Simulation summary

r2SCAN predicts that ordered IrGa₀.₅Al₀.₅ (space group P4/mmm, #123) has a resistivity at 300 K of 8.3 μΩ cm. WC gives A15 V3Ge (space group Pm-3n) (-0.5% uniaxial strain along [001]) a density of states within about 0.2 eV of the Fermi level of 1.545 states/eV per atom. HSE12s+SOC predicts that Cs₂Al₂P₂S (space group C2/m, #12) (+1% biaxial strain in the (001) plane) has a calculated smallest direct gap of 2.817 eV, an energy relative to the unstrained cell of 1.411 meV/atom and a mean in-plane stress, positive in tension of 0.796 GPa. MS2 predicts that Zr₂RuPd (space group Fm3̄m, #225) has a volume of 17.7 Å³/atom. HSE06 predicts that PdAg₅ (space group Cmmm, #65) (+1.6% biaxial strain in the (100) plane) has a density of states within about 0.2 eV of the Fermi level of 0.215 states/eV per atom, an energy relative to the unstrained cell of 2.753 meV/atom and a mean in-plane stress, positive in tension of 1.374 GPa. PBEsol predicts that WRuIr₂ (space group Cmcm, #63) has an elastic Debye temperature of 465.6 K. r2SCAN predicts that PdNi₂InSb (space group P3m1, #156) (at 5 GPa) has a volume of 15.8 Å³/atom. HSE06 predicts that lithium sodium sulfate (NaLiSO₄) (space group I4̄, #82) (on the lattice of NaLiSeO4) has a mean distance to the nearest neighbour of 1.698 Å and a mean distance from the S site to its 4 nearest neighbours of 1.480 Å. HSE06 predicts that Zn4GaSn (space group Pmmm) (remark: doubtful: it includes the strain energy of another functional's geometry) has a formation energy of 0.12 eV/atom. r2SCAN gives Mo6RuAlC4 (space group P-6m2) a volume of 12.2 Å³/atom. HISS predicts that PtZn₂ (space group P3̄m1, #164) has a density of states within about 0.2 eV of the Fermi level of 0.284 states/eV per atom. r2SCAN predicts that Pb₃HgTe₄ (space group P4/mmm, #123) has a calculated band gap of 0.00 eV.